Computed values

HSEsol run on Ta2Ni3(100) surface [#129], t_film = 9.4 Å finished: calculated band gap = 0.00 eV
DFT-r2SCAN run on IrPd3Ni4Si8 [Cm], neutral H interstitial, 32-atom cell, from the pure elements finished: defect formation energy = 0.92 eV
DFT-r2SCAN run on FeCoNi [#123] finished: volume = 11.0 Å³/atom
HLE16 run on HfZrTiS6 [#8] (remark: doubtful) finished: mean electronic relative permittivity = 9.409, long-wavelength refractive index (mean over directions) = 3.067